First-principles data

Q: What does r2SCAN-D4//ωB97X-D3(BJ) give for the gas-phase dissociative ionization e⁻ + PH(NHMe)2 → P(NHMe)2 + H⁺ + 2 e⁻ (remark: not checked against measurements)?
A: The minimum energy thermochemically required for the reaction at 0 K is 16.74 eV.

Task: estimate the B2GP-PLYP-D3(BJ)//ωB97X-D3(BJ) result for the gas-phase dissociative ionization e⁻ + Sc(MeCp)2 → Sc(MeCp) + MeCp⁺ + 2 e⁻ (remark: not checked against measurements; a ground state's spin is unsure).
Answer: minimum energy thermochemically required for the reaction at 0 K 12.47 eV

Q: What does B2GP-PLYP-D3(BJ)//ωB97X-D3(BJ) give for the gas-phase ion-pair formation e⁻ + AlMe2(SiCl3) → AlMe2⁺ + SiCl3⁻ + e⁻ (remark: not checked against measurements)?
A: The minimum energy thermochemically required for the reaction at 0 K is 6.43 eV.

Q: What does r2SCAN-D4//ωB97X-D3(BJ) give for the gas-phase dissociative ionization e⁻ + Hf(CH2tBu)Cl3 → Hf(CH2tBu)Cl2 + Cl⁺ + 2 e⁻ (remark: not checked against measurements)?
A: The minimum energy thermochemically required for the reaction at 0 K is 18.42 eV.

Q: What does B2GP-PLYP-D3(BJ)//ωB97X-D3(BJ) give for W⁻ formation via the gas-phase ion-pair process W(PH3) + e → W⁻ + PH3⁺ + e (remark: not checked against measurements; includes a large, rough spin-orbit shift; a ground state's spin is unsure; the neutral has a lower form)?
A: The minimum energy thermochemically required for the reaction at 0 K is 9.73 eV.

Q: What does CCSD(T)//ωB97X-D3(BJ) give for the gas-phase dissociative ionization e⁻ + GaMeCl → GaMe⁺ + Cl + 2 e⁻ (remark: not checked against measurements)?
A: The minimum energy thermochemically required for the reaction at 0 K is 10.74 eV.

Q: What does PBE0-D3(BJ)//ωB97X-D3(BJ) give for the gas-phase ion-pair formation e⁻ + SiH2MeCl → SiH2Cl⁺ + CH3⁻ + e⁻ (remark: not checked against measurements)?
A: The minimum energy thermochemically required for the reaction at 0 K is 11.79 eV.

Q: What does ωB97M-V//ωB97X-D3(BJ) give for the gas-phase dissociative electron attachment e⁻ + AlH2(NMe3) → AlH(NMe3) + H⁻ (remark: not checked against measurements)?
A: The minimum energy thermochemically required for the reaction at 0 K is 1.62 eV.